Calculated properties

AgPd4 (Immm, No. 71), (001)-oriented surface, 13.8 Å thick; r2SCAN meta-GGA; calculated energy band gap: 0.0 eV
Al6Cu5Ni (Cmmm, No. 65), (010)-oriented surface, 18.5 Å thick; HSE06 hybrid DFT; calculated energy band gap: 0.0 eV